Simulation summary

| Compound | Symmetry | Case | Functional | Result |
|---|---|---|---|---|
| CuPt-ordered InSb0.5As0.5 | - | (0001)-oriented surface, outermost layer Sb, subsurface In and, on the other side, outermost layer In, subsurface As | r2SCAN+rVV10 | mean surface excess energy per unit area 0.97 J/m²; average tensile surface stress (τ11 + τ22)/2 0.6 N/m |
| MgNi6Ga5 | Cmmm | neutral Ni vacancy, site 4l at 0 0.5 0.27, Ni-rich | r2SCAN meta-GGA | formation energy E_f 0.24 eV |
| sulvanite (Cu3VS4) | - | - | r2SCAN with HSE06 band edges | p-type pinning energy E_pin(p) − E_VBM -0.54 eV; depth of the n-type pinning level below EC -0.11 eV |
| ordered Sr0.5Ca0.5Te0.5Se0.5 | R3m, No. 160 | La_Ca defect | r2SCAN+rVV10 with HSE06 band edges | donor level (+/0) above Ev 2.37 eV; donor level (+/0) below Ec 0.04 eV |